Computed values

Task: estimate the r²SCAN+SOC result for a sheet of WTe2.
Answer: electronic density of states near the Fermi level (within about 0.4 eV) 0.183 states/eV per atom

Q: What does DFT (LDA) give for Sb at the Ta position (Sb_Ta) in trigonal N1 Nb1 Ta1 (P31m, No. 157) (doped with 11.1% antimony)?
A: The electronic density of states near the Fermi level (within about 0.4 eV) is 0.415 states/eV per atom.

Q: What does revPBE give for Ag at the Cu position (Ag_Cu) in tetragonal Cu1 F1 P1 Sn1 (P4/mmm, No. 123) (doped with 25% silver)?
A: The electronic density of states near the Fermi level (within about 0.4 eV) is 0.160 states/eV per atom.

Task: estimate the optB88-vdW result for δ-AuSn (P63/mmc).
Answer: electronic density of states near the Fermi level (within about 0.4 eV) 0.342 states/eV per atom

Q: What does DFT-PBE give for the neutral La self-interstitial (La_i) in AuCu3-type LaSn3 (32 atoms per supercell)?
A: The electronic density of states near the Fermi level (within about 0.4 eV) is 0.472 states/eV per atom.

Q: What does DFT (LDA) give for a neutral Mo-on-Ta antisite defect (Mo_Ta) in hexagonal Mo1 S4 Ta1 (P-6m2, No. 187) (24 atoms per supercell)?
A: The electronic density of states near the Fermi level (within about 0.4 eV) is 0.286 states/eV per atom.

Q: What does GFN1-xTB (tight binding) give for a neutral C-on-Si antisite (next to 1 C) in CSi3 (P3m1) (36-atom cell)?
A: The electronic density of states near the Fermi level (within about 0.4 eV) is 0.080 states/eV per atom.

Q: What does DFT-PBEsol give for a neutral Sn-on-Ge antisite defect (Sn_Ge) (site 1 of 3) in trigonal Ge1 Sn1 (P3m1, No. 156) (24 atoms per supercell)?
A: The electronic density of states near the Fermi level (within about 0.4 eV) is 0.154 states/eV per atom.

Task: estimate the DFT-PBE result for Co at the Cu position (Co_Cu) in pyrite CuS2 (1 of 8 replaced).
Answer: electronic density of states near the Fermi level (within about 0.4 eV) 0.485 states/eV per atom

Task: estimate the revPBE result for LiMg2Pt (R-3m) (under +2% of biaxial strain in the (111) plane).
Answer: electronic density of states near the Fermi level (within about 0.4 eV) 0.359 states/eV per atom

Task: estimate the DFT-PBEsol result for a neutral C interstitial in TiAl2 (Cmmm) (36-atom cell).
Answer: electronic density of states near the Fermi level (within about 0.4 eV) 0.473 states/eV per atom

Q: What does DFT (LDA) give for a neutral B-on-P antisite defect (B_P) (4-fold site) in rhombohedral B1 In1 P2 (R3m, No. 160) (28 atoms per supercell)?
A: The electronic density of states near the Fermi level (within about 0.4 eV) is 0.156 states/eV per atom.

Q: What does DFT-PBE give for Ti at the Y position (Ti_Y) in rock-salt YSb (1 of 16 replaced)?
A: The electronic density of states near the Fermi level (within about 0.4 eV) is 0.235 states/eV per atom.

Task: estimate the DFT-PBEsol result for a neutral Re-on-W antisite defect (Re_W) in cubic Re1 W3 (Pm-3n, No. 223) (32 atoms per supercell).
Answer: electronic density of states near the Fermi level (within about 0.4 eV) 0.712 states/eV per atom

Task: estimate the TPSS result for rhombohedral Sb (R-3m).
Answer: electronic density of states near the Fermi level (within about 0.4 eV) 0.235 states/eV per atom

Q: What does DFT-PBEsol give for LiAl (R-3m) (under +2% of biaxial strain in the (111) plane)?
A: The electronic density of states near the Fermi level (within about 0.4 eV) is 0.170 states/eV per atom.